First-principles data

Task: estimate the PBEsol ΔSCF on r2SCAN+rVV10 geometries result for a C atom (in C4H4S; bonded to H, C and S, and to Ru of the surface) of reacted thiophene (rearranged) on uncovered (0001) face of ruthenium (coverage 0.99 × 10¹⁴ cm⁻²) (remark: its lab check passed, but had no case like this; other products may be lower).
Answer: C 1s binding energy (referenced to the Fermi level, calibrated to one measured line) 284.31 eV

Q: What does PBEsol ΔSCF on r2SCAN+rVV10 geometries give for a C atom (in C5MoO5; bonded to O and Mo, and to 3 Co of the surface; one of 2 alike) of reacted Mo(CO)6 (split into C5MoO5 (on Co) and CO (on Co)) on bare Co(0001) (coverage 1.19 per nm²) (remark: its lab check passed, but had no case like this; other products may be lower)?
A: The C 1s binding energy (referenced to the Fermi level, calibrated to one measured line) is 285.33 eV.

Task: estimate the PBEsol ΔSCF on r2SCAN+rVV10 geometries result for a C atom (bonded to H and 2 N; C-N 1.33 Å) of intact adsorbed 1,2,4-triazole on dried amorphous SiO2, with strained, exposed Si and 1.4 free OH per nm² (coverage 0.69 per nm²) (remark: its lab check passed, but had no case like this; one small patch, and a learned potential made the glass; the surface is metastable, as it has a lower form; less sure, as electrons probably drifted into a level that the hole pulls down).
Answer: C 1s BE (vs. E_vac of the adsorbate-free surface, one-point calibration to experiment) 294.21 eV

Task: estimate the HSE06 ΔSCF on r2SCAN+rVV10 geometries result for a C atom (bonded to 2 H and 2 C; one of 2 alike) of intact adsorbed trimethyl(pyrrolidino)silane on a-Al2O3 (7.2 OH/nm²) (coverage 0.90 × 10¹⁴ cm⁻²) (remark: its lab check passed, but had no case like this; one small patch, and a learned potential made the glass; the surface is metastable, as it has a lower form; a bond of the surface opens).
Answer: C 1s BE (vs. E_vac of the adsorbate-free surface, one-point calibration to experiment) 290.66 eV

Q: What does PBEsol ΔSCF on r2SCAN+rVV10 geometries give for a C atom (in C2H5S; bonded to 2 H, C and S) of reacted EtSH (split into C2H5S (on Si) and H (on Si)) on pristine (010) facet of Pnma NiSi (smallest lattice constant b) (coverage 0.89 × 10¹⁴ cm⁻²) (remark: its lab check passed, but had no case like this; the thin slab distorts; the surface is metastable, as it has a lower form; other products may be lower)?
A: The C 1s binding energy (referenced to the Fermi level, calibrated to one measured line) is 284.97 eV.

Q: What does PBEsol ΔSCF on r2SCAN+rVV10 geometries give for a C atom (bonded to 3 H and Si; one of 2 alike) of intact adsorbed SiMe2(NMe2)2 on fluorinated monoclinic HfO2(-111), with 18.3 F per nm² (coverage 0.76 per nm²) (remark: its lab check passed, but had no case like this; the surface is metastable, as it has a lower form; a bond of the surface opens)?
A: The C 1s BE (vs. E_vac of the adsorbate-free surface, one-point calibration to experiment) is 292.06 eV.

Q: What does HSE06 ΔSCF on r2SCAN+rVV10 geometries give for a C atom (in C3H9Si; bonded to 3 H and Si; one of 3 alike) of the adsorbed product of the step O-H* + SiMe3(NMe2) → O-SiMe3* + HNMe2 on Si(100)-(2×1), with one OH and one H on each dimer, and every OH on the same side of the row (coverage 0.85 per nm²) (remark: its lab check passed, but had no case like this; the product may have lower forms)?
A: The C 1s BE (vs. E_vac of the adsorbate-free surface, one-point calibration to experiment) is 288.63 eV.

Task: estimate the HSE06 ΔSCF on r2SCAN+rVV10 geometries result for a C atom (bonded to 3 H and C; C-C 1.53 Å) of gaseous 2,2,6,6-tetramethyl-3,5-heptanedione (enol) (Hthd) (isolated gas-phase molecule).
Answer: C 1s XPS binding energy on the vacuum scale with single-line experimental calibration 290.18 eV and C 1s binding energy shift relative to C bonded to 4 H in gas-phase CH4 -0.66 eV

Task: estimate the PBEsol ΔSCF on r2SCAN+rVV10 geometries result for a C atom (bonded to 3 H and N; one of 8 alike) of intact adsorbed Hf(NMe2)4 on Ir(111)-(2×2) with 0.25 ML of O in fcc sites (coverage 0.98 × 10¹⁴ cm⁻²) (remark: its lab check passed, but had no case like this).
Answer: C 1s binding energy (referenced to the Fermi level, calibrated to one measured line) 284.41 eV

Task: estimate the HSE06 ΔSCF on r2SCAN+rVV10 geometries result for a C atom (bonded to H, 2 C and Mg; C-C 1.42 Å, C-Mg 2.34 Å; one of 5 alike) of intact adsorbed MgCp2 on a-InGaZnO4 (6.9 OH/nm²) (coverage 0.86 × 10¹⁴ cm⁻²) (remark: its lab check passed, but had no case like this; one small patch, and a learned potential made the glass; the surface is metastable, as it has a lower form; partly dissociated, with a bond stretched by over 18%; a bond of the surface opens).
Answer: C 1s BE (vs. E_vac of the adsorbate-free surface, one-point calibration to experiment) 288.61 eV

Task: estimate the RPBE ΔSCF on r2SCAN+rVV10 geometries result for a C atom (bonded to 3 H and C) of intact adsorbed HexSH on Mo(110)-(2×1) with 0.5 ML of O in threefold hollow sites (coverage 0.89 × 10¹⁴ cm⁻²) (remark: its lab check passed, but had no case like this; at best metastable, as a reacted form is lower; the hole is probably overscreened in this small cell).
Answer: C 1s binding energy (referenced to the Fermi level, calibrated to one measured line) 284.51 eV

Q: What does RPBE ΔSCF on r2SCAN+rVV10 geometries give for a C atom (in C6H15NSi; bonded to H, N and 2 C; one of 2 alike) of reacted SiH3(NiPr2) (split into C6H16NSi (on N and Ta) and H (on Ta)) on uncovered, distorted (100) face of TaN in its cubic phase (coverage 0.65 × 10¹⁴ cm⁻²) (remark: its lab check passed, but had no case like this; the thin slab distorts; the surface is metastable, as it has a lower form; the slab is probably too thin, so it may be 0.4 eV off; other products may be lower)?
A: The C 1s binding energy (referenced to the Fermi level, calibrated to one measured line) is 286.32 eV.

Q: What does PBEsol ΔSCF on r2SCAN+rVV10 geometries give for a C atom (in C3H5O; bonded to 2 H and 2 C) of reacted EtCOOH (split into C3H5O (on Co and Si) and OH (on Si)) on pristine CoSi2(111) terminated by a complete Si–Co–Si triple layer (coverage 0.91 × 10¹⁴ cm⁻²) (remark: its lab check passed, but had no case like this; other products may be lower)?
A: The C 1s binding energy (referenced to the Fermi level, calibrated to one measured line) is 284.44 eV.

Q: What does PBEsol ΔSCF on r2SCAN+rVV10 geometries give for a C atom (bonded to H, O and C, and to Ti of the surface) of intact adsorbed butanal on bare, unpassivated (100) TiN (coverage 0.86 × 10¹⁴ cm⁻²) (remark: its lab check passed, but had no case like this)?
A: The C 1s binding energy (referenced to the Fermi level, calibrated to one measured line) is 284.59 eV.

Q: What does r2SCAN ΔSCF on r2SCAN+rVV10 geometries give for a C atom (in CO; bonded to O, and to Ru of the surface) of reacted COS (split into CO (on Ru) and S (on Al and Ru)) on bare, unpassivated (110) RuAl (coverage 1.00 × 10¹⁴ cm⁻²) (remark: its lab check passed, but had no case like this; other products may be lower)?
A: The C 1s binding energy (referenced to the Fermi level, calibrated to one measured line) is 285.65 eV.

Q: What does PBEsol ΔSCF on r2SCAN+rVV10 geometries give for a C atom (bonded to 3 H and Hf; one of 2 alike) of gaseous bis(cyclopentadienyl)dimethylhafnium (HfCp2Me2) (isolated gas-phase molecule) (remark: its lab check passed, but lacked some of these elements)?
A: The C 1s XPS binding energy on the vacuum scale with single-line experimental calibration is 288.56 eV and the C 1s binding energy shift relative to C bonded to 4 H in gas-phase CH4 is -2.28 eV.